Cu2F6Pb in No. 12 | r2SCAN | ΔH_f -2.05 eV per atom
ordered Na1.5Li0.5Se in No. 115 | r2SCAN | ΔH_f -1.27 eV per atom